## Ba₃B₂As₄ (space group P2₁2₁2₁, no. 19)
PET-OMat-S (machine-learned potential) results
cell volume per atom: 33 Å^3/atom